DFT results

When Pd₃Au₂B (space group Immm, orthorhombic) is calculated with r2SCAN meta-GGA, the maximum ρλ over the transport axes is 14.3 ×10⁻¹⁶ Ω m².

We ran HSE06 hybrid DFT on CsB₇O₁₀(OH)₂ (space group C2/c, monoclinic) and found that its theoretical band gap E_g is 7.69 eV.